Q: What does GGA-PBEsol give for Fr2RbBiH2F4 (I4/mmm)?
A: The calculated band gap is 2.03 eV.